compound & symmetry & case & method & result \\
\hline
tetragonal In1 Nb1 Zr2 & P4/mmm, No. 123 & (110) surface, 5.0 Å thin film & HSE06 hybrid DFT & electronic density of states near the Fermi level (within about 0.2 eV) 0.924 states/eV per atom \\
rhombohedral Ni1 Pt1 Ru2 & R3m, No. 160 & (11$\bar{2}$0) surface, 8.0 Å thin film & SOGGA & electronic density of states near the Fermi level (within about 0.2 eV) 1.512 states/eV per atom \\
tetragonal Rh5 Ti1 Zn2 & I4/mmm, No. 139 & (100) surface, 3.9 Å thin film & r2SCAN meta-GGA & electronic density of states near the Fermi level (within about 0.2 eV) 1.185 states/eV per atom \\
Ta2MoSi2 & P4/mbm & (100) surface, 9.8 Å film & r2SCAN meta-GGA & electronic density of states near the Fermi level (within about 0.2 eV) 0.431 states/eV per atom \\
Ti2TaCu6 & P6/mmm & (11-20) surface, 10.9 Å film & r²SCAN+SOC & electronic density of states near the Fermi level (within about 0.2 eV) 0.686 states/eV per atom \\
tetragonal C4 Hf1 Zr4 & I4/m, No. 87 & (101) surface, 11.8 Å thin film & optPBE-vdW & electronic density of states near the Fermi level (within about 0.2 eV) 0.415 states/eV per atom \\
rhombohedral Al1 Au1 Sr2 & R3m, No. 160 & - & MS0 & electronic density of states near the Fermi level (within about 0.2 eV) 0.851 states/eV per atom \\
MnS2 & R-3m & sheet, 4 layers & DFT-LDA & electronic density of states near the Fermi level (within about 0.2 eV) 0.537 states/eV per atom; DOS spin polarization near E$_{F}$ -18.91 %; maximum atom-resolved spin moment 2.333 Bohr magnetons; E$_{MCA}$ (positive: easy axis, negative: easy plane) -0.071 meV atom⁻¹; MCA energy per film area (positive: easy axis, negative: easy plane) -1.605 mJ/m²; orbital moment of the most magnetic element 0.001 Bohr magnetons \\
orthorhombic Mn1 Rh3 Sc2 & Cmmm, No. 65 & - & r2SCAN meta-GGA & electronic density of states near the Fermi level (within about 0.2 eV) 0.287 states/eV per atom; DOS spin polarization near E$_{F}$ 21.81 %; maximum atom-resolved spin moment 3.986 Bohr magnetons \\
tetragonal Al5 Ni4 Rh1 & P4/mmm, No. 123 & (101) surface, 8.5 Å thin film & r2SCAN meta-GGA & electronic density of states near the Fermi level (within about 0.2 eV) 0.451 states/eV per atom \\
orthorhombic B1 Rh2 Zn1 & Cmcm, No. 63 & (110) surface, 8.4 Å thin film & DFT (PBEsol) & electronic density of states near the Fermi level (within about 0.2 eV) 0.439 states/eV per atom \\
Hf2TiN2 & C2/m & - & r2SCAN meta-GGA & electronic density of states near the Fermi level (within about 0.2 eV) 0.391 states/eV per atom \\
rhombohedral Ir1 Ru4 & R$\bar{3}$m, No. 166 & (10$\bar{1}$1) surface, 4.6 Å thin film & r2SCAN meta-GGA & electronic density of states near the Fermi level (within about 0.2 eV) 1.197 states/eV per atom \\
tetragonal Al2 O1 Y4 & I4/mmm, No. 139 & (100) surface, 4.5 Å thin film & r2SCAN meta-GGA & electronic density of states near the Fermi level (within about 0.2 eV) 0.736 states/eV per atom \\
tetragonal Ag1 Ga1 La6 & I4/mmm, No. 139 & (100) surface, 8.0 Å thin film & DFT (PBEsol) & electronic density of states near the Fermi level (within about 0.2 eV) 1.208 states/eV per atom \\
orthorhombic Cu5 Sc6 Zn1 & Cmmm, No. 65 & (010) surface, 20.5 Å thin film & r2SCAN meta-GGA & electronic density of states near the Fermi level (within about 0.2 eV) 0.684 states/eV per atom \\
Ir1 Rh1 Sn1 Zn1 & - & thin (110)-oriented layer, ~9 Å thick & HSE06 hybrid DFT & electronic density of states near the Fermi level (within about 0.2 eV) 0.404 states/eV per atom \\
tetragonal Cu4 Mn1 Te4 & I$\bar{4}$2m, No. 121 & (001) surface, 11.8 Å thin film & r2SCAN meta-GGA & electronic density of states near the Fermi level (within about 0.2 eV) 0.447 states/eV per atom; DOS spin polarization near E$_{F}$ 25.39 %; maximum atom-resolved spin moment 3.921 Bohr magnetons \\
Pd1 Ti2 & - & thin (101)-oriented layer, roughly 12 Å in thickness, outermost Ti sites occupied by Bi & optPBE-vdW & electronic density of states near the Fermi level (within about 0.2 eV) 0.791 states/eV per atom \\
tetragonal Rh5 Si1 Zn4 & P4/mmm, No. 123 & (101) surface, 11.6 Å thin film & DFT (PBEsol) & electronic density of states near the Fermi level (within about 0.2 eV) 0.561 states/eV per atom \\
Au2 Sc2 Zn3 & - & thin (100)-oriented layer, ~9 Å thick, indexed on the ordered crystal's axes & DFT (PBEsol) & electronic density of states near the Fermi level (within about 0.2 eV) 0.771 states/eV per atom \\
SrRuGa & P4/nmm & - & optB88-vdW & electronic density of states near the Fermi level (within about 0.2 eV) 0.660 states/eV per atom \\
tetragonal Ag5 Zr1 & P4/mmm, No. 123 & (110) surface, 8.3 Å thin film & DFT (PBEsol) & electronic density of states near the Fermi level (within about 0.2 eV) 0.611 states/eV per atom \\
tetragonal Ag8 Al1 & I4/mmm, No. 139 & - & r2SCAN meta-GGA & electronic density of states near the Fermi level (within about 0.2 eV) 0.262 states/eV per atom \\